DFT results

We ran rev-vdW-DF2 on the band of the N-C stretch of CH2 bonded to C and N (mixed with the rock of CH3 bonded to C; the lower in wavenumber of 2 such; 2 modes per cell) at the reacting site after the step Hf(NEtMe)4 → Hf(NEtMe)3* + NEtMe* on bare Si(100), with buckled dimers (p(2×2)) (1.2 nm² cell) (remark: the product may have lower forms) and found that its ⟨d⟩ of the stretching bonds is 1.484 Å.